Calculated properties

| formula | case | method | summed spin population Σρ(N) [electrons] | summed spin population Σρ(Si) [electrons] |
|---|---|---|---|---|
| beta-Si3N4 | point defect V(N), 0 charge state, spin-1/2, at the N site with 3 Si neighbors at an average distance of 1.73 Å, near-Cs symmetry | r2SCAN on HSE06 geometries | 0.30 | 0.70 |